Computed values

| formula | symmetry | functional | average interband ε₂ between 800 and 2500 nm |
|---|---|---|---|
| La2Ir4Sn3Sb | P-4m2, No. 115 | DFT (r2SCAN) | 35 |